First-principles data

1. CdAl$_4$As$_4$S (#160): Meep, on r2SCAN with the gap of HSE06 wire-grid ER (193 nm) 22.9 dB, optical transmittance of the wire grid at a wavelength of 193 nm 34 %
2. zincblende silicon carbide, gap: G0W0, wavelength: 193, period: 100, width: 30, height: 300: Meep, on r2SCAN with the gap of G0W0 from r2SCAN wire-grid ER (193 nm) 4.0 dB, optical transmittance of the wire grid at a wavelength of 193 nm 0.00 %